Simulation summary

Compound & Symmetry & Case & Theory & Result \\
\hline
tetragonal KNbTeO$_6$ & P4$_1$, #76 & - & DFT-r2SCAN & bulk modulus B 110 GPa \\
rhombohedral Y$_2$ZnSe$_4$ & R-3m, #166 & - & DFT-r2SCAN & calculated density 4.89 g cm⁻³; decomposition energy ΔE$_d$ (compound minus competing phases) 39 meV/atom; cohesive energy (E$_{coh}$) 4.61 eV atom⁻¹ \\
monoclinic TlNi$_{15}$AlSi$_7$O$_{32}$ & Cm, #8 & - & r2SCAN+U & calculated density 5.62 g cm⁻³; decomposition energy ΔE$_d$ (compound minus competing phases) 19 meV/atom \\
tetragonal ZnAl$_2$GeN$_4$ & I-42m, #121 & Ge-site Ni & r2SCAN, against HSE06's band edges & donor ionization energy ΔE$_D$ from the conduction band edge 3.08 eV; depth of the deepest energy level introduced by nickel 1.75 eV; acceptor energy level E$_A$ measured from the top of the valence band 1.75 eV \\
SrZn3Al2 & Pnma & - & DFT-r2SCAN & net magnetic moment μ 0.00 μ_B/atom \\
Na2LuBiTe4 & Imma & - & r2SCAN+rVV10 & calculated density 6.28 g cm⁻³; decomposition energy ΔE$_d$ (compound minus competing phases) 8 meV/atom; cohesive energy (E$_{coh}$) 3.49 eV atom⁻¹ \\
monoclinic Hf$_2$TiO$_6$ & P2$_1$/c, #14 & - & DFT-HSE06 & theoretical band gap 4.49 eV \\
orthorhombic Ta$_2$W$_2$Co$_2$PbSn & Cmcm, #63 & (010) surface plane & DFT-r2SCAN & specific surface energy 0.12 J m-2 \\